First-principles data

DD-RSH-CAM predicts that the zinc interstitial in trigonal lithium niobate (remark: the guest may have taken a host atom's site) has a nearest-neighbour distance d<sub>NN</sub> of Zn (neighbour: O), charge +2 of 2.02 Å and a nearest-neighbour distance d<sub>NN</sub> of Zn (neighbour: O), charge +1 of 2.03 Å. r²SCAN gives the zinc interstitial in ordered Hf<sub>0.5</sub>Zr<sub>0.5</sub>O<sub>2</sub> (P2<sub>1</sub>) (chemically ordered alloy) a nearest-neighbour distance d<sub>NN</sub> of Zn (neighbour: O), charge 0 of 1.99 Å.